Task: estimate the rev-vdW-DF2 with HSE06 band edges result for a Sn-for-Mg substitution (Sn_Mg) in rock-salt MgO (with the pure elements as reservoirs) (remark: an unsure finite-size correction; not checked against measurements).
Answer: defect formation energy at mid-gap 4.83 eV and favored charge state for the Fermi level at the gap center 2 e

Task: estimate the r²SCAN with HSE06 band edges result for a vanadium-for-Ga substitution in cubic GaAs (remark: a charge may not be stable; a further charge may be stable; this method missed its lab check).
Answer: max. stable charge state q 0.00 e and lowest value of q among the stable charge states -1 e